Calculated properties

PET-OMat-S (machine-learned potential) gives orthorhombic Ir6Li6Zn2SnGe (Fmm2) a bulk modulus of 133 GPa.

DFT-PBE predicts that rhombohedral VMoN2 (R-3m) (remark: doubtful: it includes the strain energy of another functional's geometry) has a formation energy per atom of -0.57 eV atom⁻¹.

rev-vdW-DF2 gives SbAlO3 (P4mm) (at 2 GPa) a volume per atom of 11.3 Å3/atom.

DFT-PBEsol predicts that cubic HfO2 (Fm-3m) has a lowest Γ-point phonon frequency excluding acoustic modes (imaginary reported as negative) of 247.9 cm^-1.

SevenNet-0 (machine-learned potential) gives cubic TaCd3 (Pm-3m) a lowest Γ-point phonon frequency excluding acoustic modes (imaginary reported as negative) of 90.90 cm^-1.

DFT-r2SCAN predicts that tetragonal Zn2SSe (P-4m2) (+2.25% biaxial strain parallel to (001)) has a lattice strain Δd/d_0 of the (001) planes of -2.702 %.

DFT-PBE gives monoclinic Co3Ni2Si10 (C2/m) ([001] axis strained by +2%, remaining dimensions unchanged) a N(E) within ~0.4 eV of E_F of 0.244 states/eV per atom, an E_strained − E_unstrained of 4.922 meV/atom and a longitudinal stress in uniaxial tension (+) or compression (−) of 5.476 GPa.

DFT-PBEsol predicts that rhombohedral TaVGe2 (R-3m) (remark: not the ground state) has a magnetization M of 0.21 μB/atom.

SCAN predicts that cubic BaSrHf2O6 (Fm-3m) (remark: doubtful) has a direction-averaged hole mass m_h (harmonic mean) of 1.259 m₀.

EAM (force field) predicts that TiTa (Cmmm) (-2.4% uniaxial strain along [100]) has a lowest Γ-point phonon frequency excluding acoustic modes (imaginary reported as negative) of 71.43 cm^-1.

PET-MAD-S 1.6 (machine-learned potential) gives tetragonal HfZrN2 (P4mm) a lowest Γ-point phonon frequency excluding acoustic modes (imaginary reported as negative) of 65.11 cm^-1.

DFT-PBE predicts that PtCoSi4 (P4/mmm) has a ρ_calc of 7.012 g/cm^3, a mean NN distance of 2.364 angstrom, a cell length a of 3.850 angstrom, a c of 5.855 angstrom and a ⟨d_NN⟩ (Pt site, 8-fold coordination) of 2.506 angstrom.

TPSS gives trigonal Ge3Si3C2 (P3m1) a N(E) within ~0.2 eV of E_F of 0.212 states/eV per atom.

DFT (LDA) gives cubic OsO3 (Pm-3m) a calculated energy gap of 0.00 eV.

HSE06@PBE predicts that monoclinic BaSrSb4O12 (P2/m) has a calculated smallest valence-to-conduction band gap at the same k-point of 4.488 eV.

mBJ gives rhombohedral TlGeI3 (R3m) a calculated smallest valence-to-conduction band gap at the same k-point of 1.204 eV.